Calculated properties

* amorphous ZrO2 between Pt(111) electrodes, Zr atom (bonded to 5 O at 2.01 to 2.46 Å and 1 Pt at 2.67 Å; 2.5 Å into the amorphous ZrO2 from the electrode's outer plane) in a stack: r2SCAN ΔSCF (remark: atoms' shifts narrowly missed their lab check; one small model of the interface; the shift's zero is unsure by a few tenths of an eV) Zr 3d binding energy shift relative to the average in amorphous ZrO₂ at 3 to 5.5 Å from the metal -0.13 eV
* interstitial hydrogen in amorphous indium zinc oxide (In:Zn = 1:1), charge -1, as a hydroxyl whose O is bonded to Zn at 2.04 Å, Zn at 2.12 Å, In at 2.36 Å, with the next O 2.14 Å from H: r2SCAN meta-GGA (remark: a learned potential made the glass; this method's wavenumbers just missed their lab check) harmonic O–H bond-stretching wavenumber 3614 cm-1, O–H bond length 0.974 Å, Bader net charge on hydrogen 0.58 e
* the reaction AlFI3* → AlFI2* + I* on Al-terminated γ-TiAl(110): harmonic transition-state theory on RPBE//rev-vdW-DF2 log10 of the forward rate coefficient in s⁻¹ at 200 °C 6.1, log10 of the forward rate coefficient in s⁻¹ at 300 °C 7.2, log10 of the forward rate coefficient in s⁻¹ at 400 °C 8.0, log10 of the reverse rate constant in s⁻¹ at 300 °C, per site at unit coverages 2.9
* crystalline InGaZnO₄ (R3m) at a substitutional Ge doping level of 3.1×10²¹/cm³ (Ga-site fraction 25%), crystal with Ga and Zn in separate layers, periodic array of neutral dopants, at the undoped r2SCAN lattice, no spin-orbit coupling: r2SCAN meta-GGA (remark: not checked against measurements) ΔE_V on doping (host-core aligned) -0.128 eV, spectral weight retained by the valence band edge 98 %, VBM weight on Ge 0.2 %, energy shift of the bottom of the conduction band on doping, with the cores of the host atoms lined up -0.306 eV, CBM spectral weight 97 %, atom-projected weight of Ge at the conduction band edge E_C 7.8 %
* cyclohexa-1,3-diene on the Ru(101̄1) surface, 0.93 nm² cell, chd: 1,3-cyclohexadiene: r2SCAN+rVV10//rev-vdW-DF2 (remark: not checked against measurements; at best metastable in rev-vdW-DF2) E_ads per adsorbate at 1.1 nm⁻² (average, negative = bound) -3.18 eV
* clean W(110) surface, inhibitor layer of aniline (bound by aniline → C6H6N* + ½ H2), 1.48 nm² cell, 0.7 molecules per nm²: r2SCAN+rVV10 work function 4.14 eV
* initially bare Ge(100), with buckled dimers (p(2×2)), after adsorbing 9.4 N per nm², 1.28 nm² cell: r2SCAN+rVV10 (remark: a rebuilt layer, which a real surface needn't reach; this method missed its lab check on level shifts) valence band maximum of the slab's upper half relative to vacuum -4.81 eV, LUMO energy of the top half of the slab with respect to the vacuum level -4.00 eV
* a-InGaO (In:Ga = 2:1), interstitial H (charge 0; as H on metal; nearest metals In at 2.1 Å, Ga at 2.7 Å, In at 2.8 Å, In at 3.2 Å and Ga at 3.2 Å): r2SCAN meta-GGA (remark: not checked against measurements; a learned potential made the glass; the structure isn't a minimum in HSE06; this form is never the stable one in HSE06) square root of the second central moment of the full EPR spectrum due to In, Ga and H hyperfine interactions 28.3 mT, root-mean-square width of the entire electron spin resonance spectrum arising from indium, gallium and hydrogen hyperfine interactions (neglecting the nucleus that broadens it most) 19.2 mT, fractional spin participation ratio in a supercell of approximately 180 atoms 0.019
* polar orthorhombic (Pca21) Hf₀.₇₅Zr₀.₂₅O₂ with Ga on 6.25% of the cation sites and compensating vacancies on 1.56% of the O sites, stress-free, one quasi-random Hf23Zr7Ga2O63 cell: GGA-PBEsol (remark: not checked against measurements) one third of the trace of the optical dielectric tensor 5.16
* a parallel bilayer of WSi2N4 on MoSi2N4 sliding from AbBcBbA BcCaCcB to AbBcBbA CaAbAaC stacking, sites lettered from the bottom, anions in capitals, strained to a common lattice: r2SCAN+rVV10 (remark: not checked against measurements) lattice constant 2.893 Å, isotropic in-plane strain imposed on the MoSi₂N₄ layer 0.07 %, isotropic in-plane strain imposed on the WSi₂N₄ layer -0.07 %, change in the electrostatic potential rise from the vacuum below to the vacuum above -264.1 mV, switchable vertical polarization in 2D (half the absolute difference in areal dipole density between the two states) 1.169 pC/m, interlayer binding energy (in AbBcBbA CaAbAaC stacking) 26.87 meV/Å²
* In-Ga-Zn oxide (amorphous, 2:2:1 metal atomic ratio), Ga atom (bonded to 5 O; 3.34 Å from the defect) at interstitial H (charge -1; as H on metal; nearest metals In at 1.8 Å, In at 2.1 Å, Ga at 3.3 Å, Zn at 3.4 Å and In at 3.6 Å): LAK on r2SCAN geometries (remark: such values missed their lab check; a learned potential made the glass; usually not the lowest form at this charge) ⁷¹Ga C_Q -16.0 MHz
* surface obtained from bare rutile TiO₂(110) by removing 2.6 O per nm² and incorporating 2 F for every O lost, 1.15 nm² cell: r2SCAN+rVV10 (remark: sensitive to the slab's thickness) valence band maximum of the slab's upper half relative to vacuum -8.57 eV, LUMO energy of the top half of the slab with respect to the vacuum level -5.96 eV
* scandium-doped Hf₀.₇₅Zr₀.₂₅O₂, monoclinic P21/c polymorph, 6.25% cation-site substitution, 1.56% of O sites vacant as compensation, stress-free, one quasi-random Hf23Zr7Sc2O63 cell: r2SCAN+rVV10 ECN(O) 3.4, mean bond length around O 2.128 Å
* Sn2 cluster adsorbed on clean TiN(100), lowest form found, unreacted with the surface: r2SCAN+rVV10 (remark: this method missed its lab check) energy gain per atom on clustering of isolated adatoms (positive if clustering is favorable) 0.20 eV, E_(N−1) + E_1 − E_N (adsorbed clusters and isolated adatom) 0.39 eV, cohesive energy per atom of the adsorbed cluster, including its bonding to the surface, vs. free atoms (positive = bound) 3.21 eV
* F on O's site in amorphous In-Ga-Zn oxide (In:Ga:Zn = 1:3:2), at an O site originally bonded to Ga at 1.89 Å, Zn at 1.99 Å, Zn at 1.99 Å, Zn at 2.00 Å: HSE06 hybrid DFT (remark: a learned potential made the glass; not checked against measurements; one site in one model; the ion has left its site, so it's more like an interstitial near a neutral vacancy; includes a lasting rearrangement of the glass) (1+/1−) CTL below the CBM -0.63 eV
* SrAu2Ga2 [P4/nmm], r2SCAN structure: r2SCAN+SOC average Fermi velocity 7.02 ×10⁵ m/s
* inverse spinel O₄SnZn₂ [P4₁22], Mgᵢ: HSE06 + a hydrogenic model with r2SCAN's band mass (remark: a lower state may be missing; the host's gap may be too narrow; this method missed its lab check) (1+/0) CTL above the VBM 3.30 eV, (1+/0) CTL below the CBM 0.03 eV
* an isolated pair of neutral Li and Ni atoms, lowest electronic state found, classical scattering by the repulsive part of the potential, by centre-of-mass energy: scalar-relativistic MP2 (remark: not checked against measurements; less sure, as one determinant describes the pair poorly; far from CCSD(T), as second order isn't enough) momentum-transfer cross section at 100 eV 1.41 Å², momentum-transfer cross section at 300 eV 0.730 Å², momentum-transfer cross section at 1000 eV 0.301 Å², momentum-transfer cross section at 3000 eV 0.117 Å²
* one rhodium atom adsorbed on the (111) surface of rhodium already carrying 11.9 oxygen atoms per square nanometer, 1.01 nm² cell: r2SCAN+rVV10//rev-vdW-DF2 (remark: the same calculation in rev-vdW-DF2 missed its lab check on clean surfaces; the slab's lower magnetic state isn't used) formation energy relative to the Rh bulk phase 1.39 eV, adsorption energy penalty vs. the clean surface (positive = weaker binding) -0.23 eV
* SrTiO₃ perovskite, (110) film clamped to the lattice of LaNiO3, space group Imm2: r2SCAN+rVV10 (remark: not checked against measurements) mean bond distance around Sr 2.695 Å, minimum bond length around Sr 2.557 Å, effective co-ordination number of strontium 11.2, maximum atomic displacement of Sr relative to its ideal position 0.02 Å, mean bond distance around Ti 1.936 Å, minimum bond length around Ti 1.915 Å
* gaseous W(NtBu)2F2: PBE0-D3(BJ) distance from the central W to the ligand N atom 1.735 Å, distance from the central W to the ligand F atom 1.872 Å, IAO partial charge of the central W atom 1.76 e, q(W) of the central atom from Bader analysis 2.74 e
* gas-phase reaction AlMe2Et → AlMeEt + Me: r2SCAN-D4//PBE0-D3(BJ) (remark: not checked against measurements) bond dissociation energy at 298 K (as an enthalpy) 319.3 kJ mol⁻¹
* gas-phase reaction MoCl → Mo + Cl: a collision-limit estimate on CCSD(T)//PBE0-D3(BJ) (remark: not checked against measurements) log10 of the upper-bound first-order rate constant (s⁻¹) in the high-pressure limit at 200 °C -25.3, log10 of the upper-bound first-order rate constant (s⁻¹) in the high-pressure limit at 300 °C -18.3, log10 of the upper-bound first-order rate constant (s⁻¹) in the high-pressure limit at 400 °C -13.5
* the reaction SiI2N(C(CH3)(NCH(CH3)2))(CH(CH3)2)* → SiIN(C(CH3)(NCH(CH3)2))(CH(CH3)2)* + I* on Si-terminated CoSi2(111): harmonic transition-state theory on optB88-vdW//rev-vdW-DF2 (remark: the same calculation in rev-vdW-DF2 missed its lab check on barriers) log10 of the forward rate coefficient in s⁻¹ at 200 °C 12.0, log10 of the forward rate coefficient in s⁻¹ at 300 °C 12.1, log10 of the forward rate coefficient in s⁻¹ at 400 °C 12.3, log10 of the reverse rate constant in s⁻¹ at 300 °C, per site at unit coverages 6.7